First-principles data

r²SCAN+rVV10 predicts that a surface Al atom (bonded to 7 Al, and to Cl of the adsorbate; 0.3 Å above the adsorbate-free surface's top heavy atom; one of 2 alike) beside intact adsorbed Si2Cl6 on bare Al(111) slab (adsorption density 0.91 nm⁻²) (remark: partly dissociated, with a bond stretched by over 18%; at best metastable, as a reacted form is lower) has a smallest bond length d(Al–Al) of 2.81 Å, an upper end of the Al–Al bond-length range of 3.01 Å and an Al(surface)-Cl(adsorbate) bond distance of 2.32 Å.